According to r²SCAN on r²SCAN+rVV10 geometries, a surface O atom (bonded to Mo of the adsorbate; 0.1 Å above the adsorbate-free surface's top heavy atom) beside intact adsorbed MoF6 on bare β-Ga2O3(010) (coverage 0.73 per nm²) (remark: the surface is metastable, as it has a lower form; partly dissociated, with a bond stretched by over 18%; at best metastable, as a reacted form is lower; a bond of the surface opens; less sure, as electrons probably drifted into a level that the hole pulls down) has a Bader charge on O in the core-hole state, including the charge of the hole of -0.61 e.

At the rev-vdW-DF2 level, CH2OH on C6H6-precovered Mo(110) (1.7 C6H6/nm²) (1.75 nm² cell) shows a Bader net charge Q_ads of -0.57 e, a Δφ on adsorption of -0.10 eV and a highest-frequency harmonic mode of the adsorbate of 3473 cm^-1.

At the rev-vdW-DF2 level, the reaction SiH3N(CH3)2* → SiH2N(CH3)2* + H* on Si-terminated tetragonal WSi2(112) precovered with 9.6 CO per nm² (1.24 nm² cell) (remark: this method missed its lab check on clean surfaces' barriers; the layer has a lower arrangement that the search missed; the barrier may be far too high, as the path may not begin at the reactant's lowest pose; the saddle has no imaginary mode on a rigid slab; the surface itself rearranges; counts from the reactant's rearranged layer; the search may have missed a lower arrangement of the layer; may include a further rebuilding of the surface; the layer is metastable; any barrier to entering the layer is left out) shows an apparent activation barrier, referenced to the gas-phase reactant of 0.11 eV.

According to LC-ωPBE-D3(BJ)/SMD//B3LYP-D4, the aqueous oxidation of the Si-H bond of Si(GeH3)(SiH3)2-H (a cluster model of SiGe) by H2O2 (3 further explicit waters, etchant at 1 mol/L, an alternative to the lowest path found, one-step oxidation) (remark: this method missed its lab check) has a Gibbs energy of activation at 25 °C taken as the largest increase from the reactants or any preceding minimum of 204.3 kJ/mol.

According to r²SCAN with semicore states, a Zn atom (bonded to 4 O at 1.93 to 2.06 Å) (the lower in coupling of 2 such) in non-crystalline In-Zn oxide of metal composition In:Zn = 1:5 (defect-free, quenched sample 4) (remark: such values missed their lab check; a learned potential made the glass) has a ⁶⁷Zn NMR quadrupolar coupling parameter C_Q of 16.7 MHz.

According to r²SCAN+rVV10//rev-vdW-DF2, the AlH2Cl* → AlHCl* + H* step on the (101) face of Al/Cu-terminated θ-CuAl2 (remark: this method puts whole depositions too far uphill) has a reaction energy with each species adsorbed separately of -0.29 eV.

According to HISS, sulfur on the oxygen site (S_O) in ordered Hf0.5Zr0.5O2 [Pc] (on the O site with 2 Hf + 1 Zr neighbours at a mean 2.11 Å, net spin 0 μB at charge +2 and 1 μB at charge +1, in a metastable form at charge +1) (remark: a lower electronic state was found; one charge is never the lowest (negative U); the host also self-traps holes; such values missed their lab check) has a vertical hole photoionization energy of the defect in charge state +2 of 6.05 eV.

At the DFT (r2SCAN) level, bulk SiGe (F-43m) in which Cd substitutes for 6.25% of the Ge (N_Cd = 1.5×10²¹ cm⁻³) (ordered alloy, periodic array of neutral dopants, at the undoped r2SCAN lattice) (remark: the same calculation in HSE06 missed its lab check) shows a Δm*_opt/m*_opt due to SOC (undoped host, rigid bands, same p) of 3 %.